DFT results

* Mg2ZnGa3 (space group Fmmm, orthorhombic): r2SCAN Im ε_inter at ħω = 0.5 eV 69, Im ε_inter at ħω = 0.75 eV 29, Im ε_inter at ħω = 1 eV 19, Im ε_inter at ħω = 1.25 eV 13, Im ε_inter at ħω = 1.5 eV 13, Im ε_inter at ħω = 2 eV 42
* Sc2TeS (space group P6_3/mmc, hexagonal): r2SCAN Im ε_inter at ħω = 0.5 eV 60, Im ε_inter at ħω = 0.75 eV 41, Im ε_inter at ħω = 1 eV 28, Im ε_inter at ħω = 1.25 eV 15, Im ε_inter at ħω = 1.5 eV 13, Im ε_inter at ħω = 2 eV 13
* Zr5Cu4Zn (space group P4/mmm, tetragonal): r2SCAN Im ε_inter at ħω = 3 eV 11, Im ε_inter at ħω = 5 eV 9.2
* La2CuN2F2 (space group I4/mmm, tetragonal): r2SCAN Im ε_inter at ħω = 3 eV 1.5, Im ε_inter at ħω = 5 eV 2.9
* WNi4Pd3 (space group I4/mmm, tetragonal): r2SCAN Im ε_inter at ħω = 0.5 eV 112, Im ε_inter at ħω = 0.75 eV 92, Im ε_inter at ħω = 1 eV 77, Im ε_inter at ħω = 1.25 eV 60, Im ε_inter at ħω = 1.5 eV 43, Im ε_inter at ħω = 2 eV 31
* La5Pt2Ge5 (space group C2/m, monoclinic): r2SCAN Im ε_inter at ħω = 0.5 eV 41, Im ε_inter at ħω = 0.75 eV 41, Im ε_inter at ħω = 1 eV 35, Im ε_inter at ħω = 1.25 eV 28, Im ε_inter at ħω = 1.5 eV 20, Im ε_inter at ħω = 2 eV 15
* ScZr3C2Te2 (space group P3m1): r2SCAN Im ε_inter at ħω = 0.5 eV 50, Im ε_inter at ħω = 0.75 eV 33, Im ε_inter at ħω = 1 eV 23, Im ε_inter at ħω = 1.25 eV 21, Im ε_inter at ħω = 1.5 eV 18, Im ε_inter at ħω = 2 eV 10
* ScRhAl5 (space group P4/mmm): r2SCAN Im ε_inter at ħω = 0.5 eV 26, Im ε_inter at ħω = 0.75 eV 22, Im ε_inter at ħω = 1 eV 16, Im ε_inter at ħω = 1.25 eV 15, Im ε_inter at ħω = 1.5 eV 22, Im ε_inter at ħω = 2 eV 22
* Zr4InGeC2 (space group P-6m2, hexagonal): r2SCAN Im ε_inter at ħω = 0.5 eV 28, Im ε_inter at ħω = 0.75 eV 27, Im ε_inter at ħω = 1 eV 35, Im ε_inter at ħω = 1.25 eV 27, Im ε_inter at ħω = 1.5 eV 22, Im ε_inter at ħω = 2 eV 18
* NbMo (space group Cmmm, orthorhombic): r2SCAN Im ε_inter at ħω = 0.5 eV 55, Im ε_inter at ħω = 0.75 eV 40, Im ε_inter at ħω = 1 eV 33, Im ε_inter at ħω = 1.25 eV 31, Im ε_inter at ħω = 1.5 eV 31, Im ε_inter at ħω = 2 eV 28
* HfCu2Ag (space group Fm-3m, cubic): r2SCAN Im ε_inter at ħω = 3 eV 12, Im ε_inter at ħω = 5 eV 8.3
* FeRh2Pt (space group Pmm2, orthorhombic): r2SCAN Im ε_inter at ħω = 0.5 eV 125, Im ε_inter at ħω = 0.75 eV 84, Im ε_inter at ħω = 1 eV 66, Im ε_inter at ħω = 1.25 eV 65, Im ε_inter at ħω = 1.5 eV 57, Im ε_inter at ħω = 2 eV 37
* ThOs2Ge2 (space group I4/mmm): r2SCAN Im ε_inter at ħω = 0.5 eV 24, Im ε_inter at ħω = 0.75 eV 23, Im ε_inter at ħω = 1 eV 16, Im ε_inter at ħω = 1.25 eV 15, Im ε_inter at ħω = 1.5 eV 10, Im ε_inter at ħω = 2 eV 10
* La2Ge3Si (space group Imm2, orthorhombic): r2SCAN Im ε_inter at ħω = 0.5 eV 80, Im ε_inter at ħω = 0.75 eV 47, Im ε_inter at ħω = 1 eV 38, Im ε_inter at ħω = 1.25 eV 35, Im ε_inter at ħω = 1.5 eV 28, Im ε_inter at ħω = 2 eV 18
* MgNi3Zn4 (space group P4/mmm): r2SCAN Im ε_inter at ħω = 0.5 eV 86, Im ε_inter at ħω = 0.75 eV 34, Im ε_inter at ħω = 1 eV 22, Im ε_inter at ħω = 1.25 eV 16, Im ε_inter at ħω = 1.5 eV 13, Im ε_inter at ħω = 2 eV 10
* ZrCo4Ga (space group F-43m): r2SCAN Im ε_inter at ħω = 3 eV 16, Im ε_inter at ħω = 5 eV 9.5
* Ba3Pt8Au (space group R3m): r2SCAN Im ε_inter at ħω = 3 eV 13, Im ε_inter at ħω = 5 eV 7.5
* AgZnGa (space group C2/m, monoclinic): r2SCAN Im ε_inter at ħω = 3 eV 11, Im ε_inter at ħω = 5 eV 3.1
* MnCuAuGa (space group F-43m, cubic): r2SCAN Im ε_inter at ħω = 3 eV 13, Im ε_inter at ħω = 5 eV 8.7
* Tm3Ir (space group Pnma, orthorhombic): r2SCAN Im ε_inter at ħω = 0.5 eV 74, Im ε_inter at ħω = 0.75 eV 42, Im ε_inter at ħω = 1 eV 33, Im ε_inter at ħω = 1.25 eV 25, Im ε_inter at ħω = 1.5 eV 18, Im ε_inter at ħω = 2 eV 18
* Nd3B2N4 (space group Immm, orthorhombic): r2SCAN Im ε_inter at ħω = 0.5 eV 4.4, Im ε_inter at ħω = 0.75 eV 2.5, Im ε_inter at ħω = 1 eV 2.2, Im ε_inter at ħω = 1.25 eV 4.1, Im ε_inter at ħω = 1.5 eV 2.4, Im ε_inter at ħω = 2 eV 3.1
* CaLa4Se5 (space group I4/m): r2SCAN+rVV10 Im ε_inter at ħω = 3 eV 1.3, Im ε_inter at ħω = 5 eV 7.6
* Hf4Ni3Rh (space group Pmm2, orthorhombic): r2SCAN Im ε_inter at ħω = 0.5 eV 79, Im ε_inter at ħω = 0.75 eV 57, Im ε_inter at ħω = 1 eV 45, Im ε_inter at ħω = 1.25 eV 30, Im ε_inter at ħω = 1.5 eV 24, Im ε_inter at ħω = 2 eV 19
* HfZn3 (space group P6_3/mmc, hexagonal): r2SCAN Im ε_inter at ħω = 3 eV 14, Im ε_inter at ħω = 5 eV 9.6